Computed values

- monoclinic In₃GaSe₂S₂ (Pm), neutral Ga antisite on the In site (next to 1 In, 1 S and 2 Se), 32-atom host supercell, chemical potentials taken from the elemental phases: HSE06+D3(BJ) (remark: doubtful: it includes the strain energy of another functional's geometry) formation energy -0.13 eV
- Ta4Co3 (P6/mmm), neutral B interstitial, 28-atom cell, Co-rich: r2SCAN+rVV10 formation energy 0.32 eV
- Fe4Pt5Ni4 (P-1), neutral Fe vacancy, 26-atom cell, from the pure elements: PET-OMat-S (machine-learned potential) formation energy 1.41 eV
- monoclinic Zr₃Ni₂Si₄ (C2/m), neutral Si-site vacancy (3-fold site), 27-atom host supercell, chemical potentials taken from the elemental phases: HSE (remark: doubtful: it includes the strain energy of another functional's geometry) formation energy 2.47 eV
- trigonal U₂AsN₂ (P3̄m1), neutral U-site vacancy, 30-atom host supercell, chemical potentials taken from the elemental phases: PET-OMat-S (machine-learned potential) formation energy 4.64 eV
- tetragonal Ti₂Ni₂Sn (P4₂/mnm), neutral Ti-site vacancy (7-fold site), 40-atom host supercell, chemical potentials taken from the elemental phases: r²SCAN formation energy 3.18 eV
- cubic MgSc₂In (Fm3̄m), neutral Mg-site vacancy, 32-atom host supercell, chemical potentials taken from the elemental phases: HSE (remark: doubtful: it includes the strain energy of another functional's geometry) formation energy 0.96 eV
- Sc2CoNiGa10 (P4/mmm), neutral Ga vacancy (next to 7 Ga, 2 Ni and 2 Sc), 28-atom cell, from the pure elements: GGA-PBEsol formation energy 1.09 eV
- tetragonal ZrPd₃ (I4/mmm), neutral Zr antisite on the Pd site (site 2 of 2), supercell size: 32 atoms, chemical potential limit: Zr-rich: HSE (remark: doubtful: it includes the strain energy of another functional's geometry) formation energy -0.18 eV
- tetragonal YAuBi₂ (P4/mmm), neutral Y-site vacancy, 32-atom host supercell, chemical potentials taken from the elemental phases: r²SCAN formation energy 2.08 eV
- Ga6AlSb7 (R3), neutral Sb vacancy (site 3 of 3), 28-atom cell, from the pure elements: LAK (remark: doubtful: it includes the strain energy of another functional's geometry) formation energy 3.12 eV
- orthorhombic Sc₂ZnAl₃ (Pmm2), neutral Zn-site vacancy, 36-atom host supercell, chemical potentials taken from the elemental phases: r²SCAN formation energy 1.73 eV
- cubic VRhSb (F4̄3m), neutral Sb antisite on the Rh site, 24-atom host supercell, chemical potentials taken from the elemental phases: PET-OMat-S (machine-learned potential) formation energy 5.15 eV
- tetragonal Nb₅Cr₄Al (P4/mmm), neutral Al antisite on the Nb site (8-fold site), 40-atom host supercell, chemical potentials taken from the elemental phases: MACE-MPA-0 (machine-learned potential) formation energy -0.37 eV
- hexagonal Th₇Te₁₂ (P6̄), neutral Te-site vacancy (site 1 of 4), supercell size: 38 atoms, chemical potential limit: Te-rich: PET-MAD-S 1.6 (machine-learned potential) formation energy 3.27 eV
- monoclinic Sc₆SiAs₂Se₃ (C2/m), neutral Se-site vacancy (site 1 of 2), 36-atom host supercell, chemical potentials taken from the elemental phases: DFT-LDA (remark: doubtful: it includes the strain energy of another functional's geometry) formation energy 4.43 eV